Computed values

According to MACE-MPA-0 (machine-learned potential), a Sc₂TiSiO₇(010) slab [Cm, monoclinic] (8.8 Å film) has a surface energy per unit area of 1.27 J/m2.

At the SCAN level, a NaSbSeTe(11-20) slab [R3m, rhombohedral] (10.6 Å film) (remark: doubtful: it includes the strain energy of another functional's geometry) shows a surface energy per unit area of 0.41 J/m2.

According to PET-OMAD-S (machine-learned potential), a titanium(III) nitride(001) slab (4.2 Å film) has a surface energy per unit area of 1.42 J/m2.

According to DFT (PBE), a FeB-type manganese monoboride(001) slab [Pnma, orthorhombic] (6.2 Å film) has a surface energy per unit area of 3.25 J/m2.

At the DFT (r2SCAN) level, an Y₂Sc₃N₅(110) slab [I4/mmm, tetragonal] (9.3 Å film) (remark: doubtful: it includes the strain energy of another functional's geometry) shows a surface energy per unit area of 1.05 J/m2.

According to DFT (PBE), a Hf₂CSi(100) slab [Pmn2₁, orthorhombic] (6.4 Å film) (remark: doubtful: it includes the strain energy of another functional's geometry) has a surface energy per unit area of 2.03 J/m2.

At the r²SCAN+D4 level, a cotunnite-type calcium dihydride(100) slab [Pnma, orthorhombic] (5.9 Å film) shows a surface energy per unit area of 0.70 J/m2.

According to PET-OMAD-S (machine-learned potential), the (010) surface of IrPtSi2 [Pmc21] (6.1 Å film) has a surface energy per unit area of 2.09 J/m2.

According to optB86b-vdW, a Li₂ZnSi₃(11-20) slab [P3m1, trigonal] (8.1 Å film) (remark: doubtful: it includes the strain energy of another functional's geometry) has a surface energy per unit area of 0.95 J/m2.

At the PET-OMAD-S (machine-learned potential) level, a TaAsP(100) slab [C2/m, monoclinic] (12.1 Å film) shows a surface energy per unit area of 1.64 J/m2.

According to PW91, an indium monoantimonide(010) slab [Pmmn, orthorhombic] (17.5 Å film) (remark: doubtful: it includes the strain energy of another functional's geometry) has a surface energy per unit area of 0.27 J/m2.

According to DFT (PBEsol), a Sn₃C₂Ge(11-20) slab [P3m1, trigonal] (5.7 Å film) (remark: doubtful: it includes the strain energy of another functional's geometry) has a surface energy per unit area of 0.54 J/m2.